{"formula": "Sr2HfRuO6", "sg": "I4/m, #87", "xc": "PBEsol", "N(E) within ~0.2 eV of EF [states/eV per atom]": 0.269, "degree of spin polarisation around EF [%]": -92.29, "largest single-site spin moment (m_max) [μB]": 1.381}
{"formula": "TiMoN2", "sg": "P4/mmm, #123", "xc": "PBE", "a-axis length [angstrom]": 3.028, "lattice constant c [angstrom]": 4.307, "density ρ [g/cm^3]": 7.226, "nearest-neighbor distance averaged over all atoms [angstrom]": 2.141}
{"formula": "MgCd4Se2Te3", "sg": "I-4m2, #119", "case": "uniaxially strained by -0.75% along [110]", "xc": "PET-OMAD-S (machine-learned potential)", "atomic volume [Å^3/atom]": 31.2}
{"formula": "CsSbP2O8", "sg": "P-3, #147", "case": "+1.6% strain along [0001], no Poisson relaxation", "xc": "r2SCAN", "calculated minimum direct band gap [eV]": 3.870}
{"formula": "AgSn", "sg": "Pm-3m", "xc": "LDA", "atomic volume [Å^3/atom]": 20.8}
{"formula": "InGa5N6", "sg": "Cm, #8", "xc": "revPBE", "hole eff. mass (directional harmonic avg.) [m0]": 0.421}
{"formula": "LaMnO3", "sg": "Pm-3m", "xc": "r2SCAN", "total magnetic moment per atom [μ_B/atom]": 0.80}
{"formula": "NaCl-type titanium monosulphide", "xc": "SevenNet-0 (machine-learned potential)", "ω_max(Γ) of the simulation cell [cm⁻¹]": 304.3}